Simulation summary

With r2SCAN meta-GGA, we obtain for the substitutional-interstitial Ag-C pair (Ag on the Cu site) in Cu (Fm-3m, No. 225) (108-site supercell, pair separation 3.06 Å, 3 common host neighbors, C coordinated by 6 Cu) a shortest C-Cu distance of 1.91 Å.